First-principles data

Calculations on Sc₃BBi [#221] with LDA yield a volume of 19.1 Å^3/atom.